{"formula": "ZrTiPt2Pd4", "sg": "P4/mmm", "xc": "TM", "density of states within about 0.2 eV of the Fermi level [states/eV per atom]": 0.363}
{"formula": "Pd3Ni5", "sg": "Cmmm", "xc": "r²SCAN", "density of states within about 0.2 eV of the Fermi level [states/eV per atom]": 1.273, "spin polarisation near the Fermi level [%]": -78.93, "largest spin moment on one atom [μB]": 0.903}
{"formula": "TiAlO3", "sg": "R-3", "case": "+1% biaxial strain in the (0001) plane", "xc": "mBEEF", "density of states within about 0.2 eV of the Fermi level [states/eV per atom]": 0.403, "spin polarisation near the Fermi level [%]": 100, "largest spin moment on one atom [μB]": 0.920}
{"formula": "Ir3Ge", "sg": "Fm-3m", "xc": "WC", "density of states within about 0.2 eV of the Fermi level [states/eV per atom]": 1.560, "mean Fermi velocity [10⁵ m/s]": 2.310}